[r2SCAN] GeSe4Zn2 (space group I-42m, no. 121): mass-specific isochoric heat capacity at 298 K = 0.318 J/g·K
[r2SCAN] PSTm (space group Pnma, no. 62): RMS atomic displacement (Tm, a axis, 298 K) = 0.069 Å, rms displacement of Tm along the b axis at 298 K = 0.068 Å, root-mean-square displacement of thulium along the c axis at 298 K = 0.078 Å, RMS atomic displacement (P, a axis, 298 K) = 0.087 Å, rms displacement of P along the b axis at 298 K = 0.080 Å, root-mean-square displacement of phosphorus along the c axis at 298 K = 0.079 Å
[r2SCAN] BiB2O4F (space group P32): static dielectric constant = 14.1
[r²SCAN+U and HSE06] MgZnCoF6 (space group P-31c): high-frequency dielectric constant = 2.22, ionic dielectric constant = 3.99, refractive index n = 1.49, Δn = 0.045, optical reflectivity at photon energies below Eg = 0.039, clamped-ion polarisability = 6.90 Å³ per formula unit
[r²SCAN+U+rVV10 and HSE06] F12FeSb2 (space group P-1, no. 2): high-frequency dielectric constant = 2.17, ionic dielectric constant = 2.46, refractive index n = 1.47, Δn = 0.005, optical reflectivity at photon energies below Eg = 0.037, clamped-ion polarisability = 13.1 Å³ per formula unit
[r²SCAN+rVV10] Ca5SeTe4 (space group Immm, no. 71), at a temperature of 600 K: median mean free path (MFP) of heat-conducting phonons = 25 nm, median heat-carrier speed = 2.1 km s⁻¹, median relaxation time of heat-carrying phonons = 11 ps
[r²SCAN + spin-orbit coupling] CuGa5S8 (space group P-42m, no. 111): intrinsic a-axis conductivity normalised by the relaxation time τ at 900 K = 0.0026 ×10¹⁸ per Ω m s, c-axis electrical conductivity per relaxation time σ/τ of the undoped material at 900 K = 0.0019 ×10¹⁸ per Ω m s
[r²SCAN+U] (VO)2P2O7 (vanadyl pyrophosphate) (space group Pbcn, no. 60): formation energy from the elements = -2.47 eV/atom